Simulation summary

| Crystal | System | Functional | Mean lateral stress at the peak normal stress (tension positive) [GPa] | Shear stress on the boundary plane at the highest normal stress [GPa] |
|---|---|---|---|---|
| (11-21)/[1-100] STGB of close-packed hexagonal Ru | tensile test perpendicular to the GB plane at 0 K with fixed in-plane lattice parameters, 40-site bicrystal 4.7 Å wide at its narrowest, GBs 13 Å apart, E_cut = 450 eV | DFT (r2SCAN) | 16.1 | 0.0 |